r2SCAN-D4//PBE0-D3(BJ) predicts that the gas-phase reaction RhCp(CO)2 → RhCp(CO) + CO (remark: not checked against measurements; the program warned about an electronic state; a ground state's spin is unsure) has a ΔrH(298 K) of 252.9 kJ mol⁻¹. r2SCAN-D4//PBE0-D3(BJ) gives the gas-phase reaction Zr(NMe2)3(O2CH) → ZrH(NMe2)3 + CO2 (remark: not checked against measurements) a ΔH_rxn at 298 K of 179.5 kJ mol⁻¹. ωB97M(2)//PBE0-D3(BJ) gives the gas-phase reaction SiH3(NMe2) → SiH2 + HNMe2 (remark: not checked against measurements) a ΔH_rxn at 298 K of 274.4 kJ mol⁻¹. ωB97M(2)//PBE0-D3(BJ) gives the gas-phase reaction Si(OMe)3(OEt) → SiH(OMe)3 + MeCHO (remark: not checked against measurements) a ΔH_rxn at 298 K of 181.4 kJ mol⁻¹. r2SCAN-D4//ωB97X-D3(BJ) predicts that the vapor-phase conversion of RhCl(PF3) into RhH(CH3)Cl(PF3) via CH4 oxidative addition (remark: the same calculation in ωB97M-V missed its lab check on transition metals' reaction enthalpies) has a ΔrH(298 K) of -91.3 kJ mol⁻¹. PBE0-D3(BJ)//ωB97X-D3(BJ) predicts that the gas-phase protolysis Ru(EtCp)(dmpd) + HCOOH → Ru(EtCp)(HCOO) + Hdmpd (Hdmpd: 2,4-dimethyl-1,3-pentadiene, dmpd: 2,4-dimethylpentadienyl) (remark: the same calculation in ωB97M-V missed its lab check on transition metals' reaction enthalpies) has a ΔrH(298 K) of 122.0 kJ mol⁻¹. ωB97M-V//PBE0-D3(BJ) gives the gas-phase reaction Ir(EtCp)(CO)2 → Ir(EtCp)(CO) + CO (remark: not checked against measurements; a ground state's spin is unsure) a ΔrH(298 K) of 271.1 kJ mol⁻¹. ωB97M-V//PBE0-D3(BJ) predicts that the gas-phase reaction V(nPr)4 → VH(nPr)3 + propene (remark: not checked against measurements) has a ΔH_rxn at 298 K of 120.3 kJ mol⁻¹, a Gibbs free energy of reaction at 298 K and 1 bar of 65 kJ mol⁻¹, a Gibbs free energy of reaction at 500 K and 1 bar of 25 kJ mol⁻¹ and a Gibbs free energy of reaction at 700 K and 1 bar of -15 kJ mol⁻¹.